Simulation summary

| crystal | space group | theory | remark | highest zone-center phonon frequency [cm⁻¹] |
|---|---|---|---|---|
| HfTiN2O | I4mm, #107 | PET-OMAD-S (machine-learned potential) | without LO-TO splitting | 789 |
| Sc4S4TeSe | C2/m | PET-MAD-S 1.6 (machine-learned potential) | without LO-TO splitting | 330 |
| Zr2Co3Al | R-3m, #166 | HSE | without LO-TO splitting | 440 |
| Li2PbO3 | C2/c | GGA-PBEsol | without LO-TO splitting | 558 |
| Ba2H3Br | P-3m1, #164 | SOGGA | without LO-TO splitting | 903 |
| Pt4Ag3 | I4/mmm, #139 | GGA-PBEsol | without LO-TO splitting | 186 |
| YNi2Al | P4/mmm, #123 | PET-OMat-S (machine-learned potential) | without LO-TO splitting | 282 |
| Cd3ZnS2Te2 | Pmm2, #25 | Stillinger-Weber (force field) | without LO-TO splitting | 409 |